DFT results

α-cristobalite SiO₂(101) terminated by 4.9 non-geminal single silanol groups per nm², reaction Ge-O-H* + Hf(NMe2)4 → Ge-O-Hf(NMe2)3* + HNMe2 (next cycle's ligand exchange; following O-H* + GeCl4 → O-GeCl3* + HCl and then O-GeCl3* + H2O → O-GeCl2(OH)* + HCl and then O-GeCl2(OH)* + H2O → O-GeCl(OH)2* + HCl and then O-GeCl(OH)2* + H2O → O-Ge(OH)3* + HCl; the grafted Ge is bonded to one O of the surface), 1.63 nm² simulation cell by rev-vdW-DF2//r2SCAN+rVV10 (remark: not checked against measurements; other bonds change too) => reaction energy (from the separated reactants to the separated products) -1.22 eV
WF₅ + H → WF₄ + HF abstraction transition state in the gas phase, singlet PES by ωB97X-D3(BJ) (remark: spin-contaminated) => magnitude of the imaginary frequency 1797 cm-1, W-H distance (additional bond between the two reactants) 2.81 Å, W-H Mayer bond order (additional bond between the two reactants) 0.28, total Hirshfeld charge on the first reactant's atoms -0.05 e, magnitude of the net spin population on the first reactant's atoms 0.55
wurtzite Ga₀.₇₅Sc₀.₂₅N doped with 16.7% Gd on the cation sites, zero pressure, single Ga₂₈Sc₁₂Gd₈N₄₈ SQS realization, uniform (no nucleation or domain walls) switching through the layered hexagonal structure by PBEsol (remark: the same calculation in r2SCAN+rVV10 missed its lab check; real films switch at far lower fields) => intrinsic coercive field from the path's steepest slope (forward) 15.4 MV/cm, intrinsic coercive field from the path's steepest slope (backward) 16.5 MV/cm
amorphous Ta2O5 with 4.7 OH per nm², reaction O-H* + HfCl4 → O-HfCl3* + HCl at a full inhibitor layer of trimethoxy(propyl)silane (bound by Si(nPr)(OMe)3 + H* → SiC5H13O2* + CH4O; 1.6 per nm²), less one molecule per cell,, 1.27 nm² cell by ωB97M-V//r2SCAN+rVV10 (remark: not checked against measurements; one patch of a glass that a learned potential made; the slab has a lower form) => transition-state energy (relative to the separated reactants) -1.31 eV, activation barrier (from the adsorbed state) 0.63 eV, shift of the transition-state energy by the inhibitor (inhibited less uninhibited surface, each at its best site) 0.06 eV, reaction energy (from the separated reactants to the separated products) -1.74 eV
gas-phase reaction InF3 + H2S → InF2(SH) + HF by transition-state theory on ωB97M(2)//PBE0-D3(BJ) (remark: not checked against measurements; the saddle lies below the separated products; the reactants first form a complex; the barrier from the reactants' complex may be much higher) => log10 of the rate per molecule in s⁻¹ under 100 Pa of the co-reactant (400 °C) 6.7
junction of amorphous HfO₂ and amorphous SiO₂ between TiN(001) slabs with its oxygen content raised by 1.7 atoms per square nanometer, O atom (bonded to 1 Si at 1.65 Å and 2 Hf at 2.12 to 2.35 Å; bonded to the added Si; 4.4 Å into the amorphous HfO2 from the electrode's outer plane) at Si on Hf's site (3.4 Å into the amorphous HfO2 from the electrode's outer plane) in a stack by PBEsol ΔSCF on r2SCAN geometries (remark: atoms' shifts narrowly missed their lab check; one small model of the interface; includes a wider rearrangement of the stack; the shift's zero is unsure by a few tenths of an eV) => core-level O 1s binding-energy shift (relative to the mean line 3 to 5.5 Å from the metal in the amorphous HfO2 without the defect) 0.46 eV, initial-state part of the O 1s shift (relative to the mean line 3 to 5.5 Å from the metal in the amorphous HfO2 without the defect) 0.03 eV, final-state (screening) part of the O 1s shift (relative to the mean line 3 to 5.5 Å from the metal in the amorphous HfO2 without the defect) 0.43 eV
amorphous 2:1:2 indium-gallium-zinc oxide, O atom (of a hydroxyl; neighbours Zn at 1.97 Å (which has 5 O), In at 2.25 Å (6 O); H at 0.983 Å; 0.98 Å from the defect) at interstitial H (charge +1; as a hydroxyl; nearest metals Ga at 2.3 Å, Zn at 2.5 Å, In at 2.5 Å, Ga at 2.6 Å and Zn at 2.9 Å), broadened by 1 eV, energy scale aligned to the experimental peak of ZnO by LAK with a full core hole on r2SCAN geometries (remark: not checked against measurements; a learned potential made the glass) => peak cross-section of the O K-edge absorption (1st of 2 peaks) 1.35 Mb, peak cross-section of the O K-edge absorption (2nd of 2 peaks) 0.42 Mb
AB-type thermal ALD of Mo on Mo(110) (A = MoHCp(CO)3, B = H₂), doses: 10 Pa for 2 s then 100 Pa for 10 s, with 5 s purges by a mean-field microkinetic model on optB88-vdW//rev-vdW-DF2 (worse than guessing on published processes) (remark: this model missed its lab check; the model has no sink for the precursor's carbon, so any that stays limits growth; no growth of Mo, with solid C favoured; that may be false, as this functional puts deposition too far uphill) => net Mo growth per cycle (100 °C) 0.00 atoms/nm², net Mo growth per cycle (300 °C) 0.00 atoms/nm²
amorphous 5:1:6 indium-gallium-zinc oxide, O atom (bonded to 1 In and 2 Zn at 1.91 to 2.08 Å), quenched sample no. 2, free of defects by HSE06 on r2SCAN geometries (remark: such values missed their lab check; a learned potential made the glass) => quadrupole coupling C_Q of ¹⁷O -3.38 MHz
Al(CH₂CHCH₂)I* fragmentation step giving AlI* + CH₂CHCH₂* on a RhAl(110) slab with an Al/Rh mixed termination by harmonic transition-state theory on r2SCAN+rVV10//rev-vdW-DF2 (remark: the same calculation in rev-vdW-DF2 missed its lab check on barriers) => log10 of the forward rate constant in s⁻¹ (200 °C) 9.1, log10 of the forward rate constant in s⁻¹ (300 °C) 9.7, log10 of the forward rate constant in s⁻¹ (400 °C) 10.1, log10 of the backward rate constant in s⁻¹ (300 °C, per site at unit coverages) 7.3
AlSc (No. 221), F bound to the Sc vacancy, F with 2 Al and 3 Sc neighbors by r²SCAN => vibrational energy ħω of F in the fixed host (lowest of three modes) 26 meV, vibrational energy ħω of F in the fixed host (middle of three modes) 27 meV, vibrational energy ħω of F in the fixed host (highest of three modes) 31 meV
β-Si₃N₄(101̄0) (clean starting surface, Cl(ads) surface density 6.0 nm⁻²), removal of one surface atom as SiCl4(g), in-plane supercell area: 1.32 nm2 by rev-vdW-DF2//r2SCAN+rVV10 (remark: not checked against measurements; a rebuilt layer, which a real surface needn't reach; an upper bound) => removal energy (at the easiest site found, with any ligands taken from the surface) 5.82 eV
NbBr(ads) on NbSi₂(101̄2) with Si termination by RPBE//rev-vdW-DF2 (remark: the same calculation in rev-vdW-DF2 missed its lab check) => formation energy (against Nb(s), HBr(g) and H2(g)) -1.96 eV
electron-impact dissociative attachment of InH₂(AsH₃) gas forming InH(AsH₃) and H⁻ by B2GP-PLYP-D3(BJ)//ωB97X-D3(BJ) (remark: not checked against measurements) => thermochemical threshold energy at 0 K 0.90 eV
ZrO₂:Ba (Pca2₁, 6.25% cation-site substitution, 3.12% of O sites vacant for charge balance), stress-free, Zr₃₀Ba₂O₆₂ SQS supercell, one configuration by r²SCAN => mean static permittivity (at fixed strain) 27.2, static permittivity along the long axis a (at fixed strain) 23.9, static permittivity along b (at fixed strain) 27.0, static permittivity along the polar axis c (at fixed strain) 30.6
HF-mediated Si–N bond breaking with H₃O⁺ participation in the Si(NH₂)(OH)₂-NH₂ cluster model of SiN_x in aqueous media, 3 more waters included explicitly, 1 mol dm⁻³ etchant with its components already associated, proceeds associatively by PBE0-D3(BJ)/SMD//B3LYP-D4 (remark: this method missed its lab check) => Gibbs energy of the third intermediate relative to the separated reactants (adduct, 25 °C) -94.1 kJ/mol, Gibbs energy of the fourth transition state relative to the separated reactants (Si-O breaks, 25 °C) -80.0 kJ/mol, Gibbs energy of the fourth intermediate relative to the separated reactants (adduct, 25 °C) -110.0 kJ/mol, Gibbs energy of the fifth transition state relative to the separated reactants (Si-N breaks and H transfer, 25 °C) -61.7 kJ/mol, Gibbs energy of the product complex relative to the separated reactants (25 °C) -147.0 kJ/mol
gas-phase reaction Ni(acac)2 → Ni(acac) + acac, acac: acetylacetonate by a collision-limit estimate on ωB97M(2)//PBE0-D3(BJ) with Lindemann falloff (remark: not checked against measurements; a ground state's spin is unsure) => log10 of an upper bound on the rate constant in s⁻¹ (300 °C, in 100 Pa of N2) -12.2
Magnéli phase V5O9 (P-1) by r2SCAN+rVV10//rev-vdW-DF2 (remark: not checked against measurements; open d shells are described poorly without a U) => formation energy -2.7 eV/atom [measured: formation enthalpy -3380.4 kJ/mol (298 K)]
Cl_Bi defect in a free-standing BiOCl monolayer by HSE06 (remark: one charge is never the lowest in HSE06 (negative U); such values missed their lab check) => transition level above valence band (0/-1) 2.06 eV, transition level below conduction band (0/-1) 1.71 eV, transition level relative to the vacuum level (0/-1) -6.12 eV
thermal ALD of Mo3Si on Si-terminated Mo3Si(110) from Mo((CH3)3CN)2(N(CH3)2)2, then SiH3Cl, doses: 10 Pa for 2 s then 100 Pa for 10 s, with 5 s purges by a mean-field microkinetic model on rev-vdW-DF2 (worse than guessing on published processes) (remark: this model missed its lab check; growth from the precursor alone may be false; the model has no sink for the precursor's carbon, so any that stays limits growth; some by-products' volatility is assumed; saturation is unsure, as dense layers rebuild the surface; unlimited, CVD-like growth from an endless supply of gas, off the film's composition, with solid C favoured; the precursor alone deposits more if its residues can form a compound) => net Mo growth per cycle (400 °C) 99 atoms/nm², net Si growth per cycle (400 °C) 200 atoms/nm²
Fe(C₅H₅)₂ in solid form, molecular crystal, sp. gr. P21/c, Z(primitive) = 2 by rev-vdW-DF2 (remark: this method missed its lab check on differences between like compounds; probably too high, as the crystal has no thermal expansion or disorder) => sublimation entropy at 298 K and 1 bar 170 J/(mol K)
SiO₂ etching in water (cluster Si(OSiH₃)₂F-OSiH₃, Si-O bond broken by 2 HF), 3 more waters included explicitly, 1 mol dm⁻³ etchant with its components already associated, proceeds associatively by r2SCAN-D4/SMD//B3LYP-D4 (remark: this method missed its lab check) => Gibbs energy of the reactant complex relative to the separated reactants (25 °C) 31.4 kJ/mol, Gibbs energy of the first transition state relative to the separated reactants (Si-F forms and H transfer, 25 °C) 55.3 kJ/mol, Gibbs energy of the first intermediate relative to the separated reactants (adduct, 25 °C) 30.8 kJ/mol, Gibbs energy of the second transition state relative to the separated reactants (2 H transfers, 25 °C) 39.8 kJ/mol, Gibbs energy of the second intermediate relative to the separated reactants (adduct, 25 °C) 44.8 kJ/mol, Gibbs energy of the third transition state relative to the separated reactants (Si-O breaks, 25 °C) 57.3 kJ/mol
amorphous HfO₂ with 6.7 OH per 100 Å² of surface, reaction Hf(NMe2)4 → HfC8H24N4(H)* (in which the surface's O-H bond parts, with what it took from the surface in brackets; Hf(NMe2)4 = tetrakis(dimethylamido)hafnium) at a full inhibitor layer of 1,3-dimethylimidazol-2-ylidene (bound by IMe + H* → C5H9N2*; 0.8 per nm²), 1.19 nm² periodic slab model by r2SCAN+rVV10 (remark: not checked against measurements; one patch of a glass that a learned potential made; other bonds change too) => reaction energy (from the separated reactants to the adsorbed products) -2.46 eV
GaInO₄Zn (No. 10), Li_{Zn}-Hᵢ pair, cation-ordered structure, total magnetic moment 1 μB for q = +1 and 0 μB for q = 0 by HSE06 (remark: such energies were too low in their lab check) => vertical emission energy if radiative (electron capture at charge +1) 1.71 eV, vertical photoionization energy (hole release from charge +1) 1.31 eV